Simulation summary

clean Mo(110) vs. amorphous HfO2 with 6.7 OH/nm², initial uptake of MoCl5 after the inhibitor 3-hexyne (100 Pa; a full layer wherever it stays), precursor supplied at 10 Pa / transition-state theory on optB88-vdW//r2SCAN+rVV10 (no better than guessing on published processes) (remark: r2SCAN+rVV10 missed its lab check on sticking probabilities; first steps on ideal surfaces, not a film's selectivity; one patch of a glass that a learned potential made; the limits are for a further step that takes 1 s or no time; this approach missed its lab check on selectivity; uptake on HfO2 may be too high; uptake on Mo(110) is rough) / lower bound on the orders of magnitude by which uptake is faster on Mo(110) than on HfO2 at 400 °C -4.6 / lower bound on the orders of magnitude by which uptake is faster on Mo(110) than on HfO2 at 550 °C -7.0 / upper limit of log10(R_Mo(110)/R_HfO2) for uptake at 400 °C -0.1 / upper limit of log10(R_Mo(110)/R_HfO2) for uptake at 550 °C -0.4